crystal, space group, system, theory, remark, valence band maximum below the vacuum level [eV]
NaMn3O6, C2/m, "(010) surface, 4.2 Å film", r²SCAN+rVV10, -, 5.64
RbAlPH, P63mc, "(11-20) surface, 9.9 Å film", DFT (r2SCAN), -, 3.57
(100) ZnCa₂O₃ surface, "Cmc2₁, orthorhombic", t_film = 11.2 Å, DFT (r2SCAN), -, 3.36
Mo₂ZrSe₄Te₂, "Cm, monoclinic", "atomically thin sheet, number of layers: 1", DFT-LDA, doubtful, 5.23
BiCuO₃, -, "(001)-oriented film, film thickness ~13 Å, plane indexed on the ordered lattice, P replacing the outermost Bi atoms", PBEsol+D3(BJ), -, 6.66
(100) ZnAgPO₄ surface, "I-4, tetragonal", t_film = 12.8 Å, HSEsol, -, 8.07
(11-20) B₂PSb surface, "R3m, rhombohedral", t_film = 6.9 Å, DFT-LDA, -, 5.29
KScSeTe, R3m, "(11-20) surface, 6.1 Å film", HLE17, -, 5.18
SiAs₂, -, "neutral vacancy on the Si sublattice (V_Si) (site 2 of 2) in a sheet, 48-site supercell", DFT-LDA, -, 5.36
(010) ordered Cd₀.₇₅Hg₀.₂₅Se surface, "Pmn2₁, orthorhombic", t_film = 14.9 Å, DFT-LDA, -, 5.66
InGaSe3, P21/m, "sheet, 3 layers", GAM, doubtful, 5.46
Ba2V2O7, C2/m, "(110) surface, 12.3 Å film", r²SCAN+rVV10, -, 6.01
BiSBr, "P2₁/m, monoclinic", "atomically thin sheet, number of layers: 1", r²SCAN+D3(BJ), -, 6.78
(010) InZnNO surface, "Pmc2₁, orthorhombic", t_film = 5.8 Å, optB88-vdW, "doubtful: the cells may differ in a second way, such as a distortion that only some of them made, so their differences needn't come from the stated change", 5.58
IrBiTe, P213, "(001) surface, 6.5 Å film", r²SCAN+SOC, -, 4.60
Y₂O₃, -, "(001)-oriented film, roughly 13 angstroms thick", PBEsol+SOC, -, 4.05
MgSnO3, R3c, "(11-20) surface, 5.3 Å film", hybrid DFT (HSE06), -, 7.42
(100) TlNa₂PO₄ surface, "I-42m, tetragonal", t_film = 14.1 Å, DFT-LDA, -, 5.88
(100) ordered Mg₀.₄Cd₀.₆S surface, "I-4m2, tetragonal", t_film = 4.1 Å, DFT (PBEsol), -, 6.18
NbPo2H, R3m, "sheet, 1 layer", r²SCAN+rVV10+SOC, -, 4.35
(100) PdCa₂H₄ surface, "I4/mmm, tetragonal", t_film = 3.5 Å, DFT (PBEsol), -, 4.41
VZrHfS₆, "R3, rhombohedral", "atomically thin sheet, number of layers: 1", HSE06+D3(BJ), -, 6.73
(100) Si₇C surface, "I-42m, tetragonal", t_film = 12.9 Å, hybrid DFT (HSE06), -, 4.99
(100) GaIn₅As₂Sb₄ surface, "C2, monoclinic", t_film = 6.7 Å, HISS, -, 5.27